compound	symmetry	method	remark	ΔH_f [eV/atom]	observed
Hf2CSi	Pmm2	DFT (LDA)	doubtful: it includes the strain energy of another functional's geometry	-0.32	-
TiWSi4 (titanium tungsten silicide)	Amm2, no. 38	DFT-PBE	doubtful: it includes the strain energy of another functional's geometry	-0.21	-
Cr3ReSi4 (chromium rhenium silicide)	R3, no. 146	MACE-MPA-0 (machine-learned potential)	-	-0.34	-
Zn2TiGeO6	R3, no. 146	DFT-PBE	-	-1.95	-
KMn4F13 (potassium manganese fluoride)	I-4, no. 82	PBE+U	-	-2.71	-
ordered Au2Sb0.75As0.25	P4mm, no. 99	SevenNet-l3i5 (machine-learned potential)	-	0.03	-
Li2AuCl3	P-3m1	DFT-PBE	doubtful: it includes the strain energy of another functional's geometry	-1.14	-
CsCl-type LiPb	-	PET-OMat-S (machine-learned potential)	-	-0.29	formation enthalpy -0.317 eV/atom (β-brass type, 298 K)
Cd2CoBiO6 (cadmium cobalt bismuth oxide)	Cmc21, no. 36	PBE+U	-	-1.31	-
MoTiSe2Te2	P3m1	PET-OMat-S (machine-learned potential)	doubtful: it includes the strain energy of another functional's geometry	-0.62	-
ZrSi5C6	R3, no. 146	PET-OMAD-S (machine-learned potential)	-	-0.14	-
ZnSiP2	P4/mmm, no. 123	DFT (r2SCAN)	doubtful: it includes the strain energy of another functional's geometry	0.60	ZnSiP2 (I-42d): formation enthalpy -123.9 kJ/mol